* tetragonal Co$_3$Cu$_3$Pt$_2$ (P$\bar{4}$m2, No. 115), Ir substituting for Pt (next to 4 Co and 8 Cu), 25% Ir: PBE lattice constant a 3.709 Å, lattice constant c 7.318 Å, mean distance from the doped site to its 12 nearest neighbours 2.610 Å, change in volume per atom -0.452 %
* rutile germanium(IV) oxide (P4$_2$/mnm, No. 136): PBE lattice constant a 4.488 Å, lattice constant c 2.911 Å [lab value: a = 4.39, c = 2.86 Å (rutile)]
* 3C-carborundum (F$\bar{4}$3m, No. 216), Ga substituting for Si, 1 in 16: PBE lattice constant a 4.398 Å, mean distance from the doped site to its 4 nearest neighbours 2.015 Å, change in volume per atom 1.270 %
* rhombohedral diantimony tritelluride (Sb$_2$Te$_3$) (R$\bar{3}$m, No. 166), Si substituting for Sb, 1 in 14: PBE+D3(BJ) lattice constant a 4.236 Å, lattice constant c 29.90 Å, mean distance from the doped site to its 6 nearest neighbours 2.893 Å, change in volume per atom -1.465 %
* monoclinic Al$_6$As$_4$PSb (Cm, No. 8), Ge substituting for Al (site 5 of 6), 1 in 12: PBE lattice constant a 21.18 Å, lattice constant b 4.099 Å, lattice constant c 7.116 Å, mean distance from the doped site to its 4 nearest neighbours 2.584 Å, change in volume per atom 0.637 %
* NbWSi4 (C2/m): PBE lattice constant a 8.667 Å, lattice constant b 3.256 Å, lattice constant c 6.517 Å
* rhombohedral Ga$_2$InN$_5$Sc$_2$ (R3m, No. 160), Sn substituting for Ga (site 2 of 2), 1 in 8: r²SCAN lattice constant a 3.160 Å, lattice constant c 38.32 Å, mean distance from the doped site to its 6 nearest neighbours 2.200 Å, change in volume per atom 1.478 %
* monoclinic GeMoSi$_5$W$_2$ (Cm, No. 8): r²SCAN lattice constant a 7.870 Å, lattice constant b 4.567 Å, lattice constant c 7.901 Å